Within r²SCAN, vanadium substituting for zirconium in monoclinic ZrO2 (charge +1) is found to have a Bader charge of O (one atom 1.7 Å from the defect's centre) of -1.07 e, a Bader charge of O (one atom 1.8 Å from the defect's centre) of -1.10 e, a Bader charge of O (one atom 1.9 Å from the defect's centre) of -1.21 e, a Bader charge of O (one atom 2.0 Å from the defect's centre, the lower in value of 2 sorts there) of -1.28 e, a Bader charge of O (one atom 2.0 Å from the defect's centre, the higher in value of 2 sorts there) of -1.20 e and a Bader charge of O (one atom 2.3 Å from the defect's centre) of -1.31 e.

Within B2GP-PLYP-D3(BJ)//ωB97X-D3(BJ), the gas-phase dissociative ionization e⁻ + PtO3 → PtO2⁺ + O + 2 e⁻ (remark: not checked against measurements) is found to have a thermochemical threshold energy at 0 K of 15.10 eV.

the gas-phase DEA reaction SeO2Br2 + e⁻ → SeO2Br⁻ + Br was studied in ωB97M-V//ωB97X-D3(BJ) (remark: not checked against measurements), where its thermochemical threshold energy at 0 K equals -3.13 eV.

Bi_2 on clean monoclinic HfO2(-111) (unreacted with the surface) was studied in PBEsol (remark: the same calculation in r2SCAN+rVV10 missed its lab check), where its energy of the heaped or upright form less the flat-lying form equals 0.71 eV.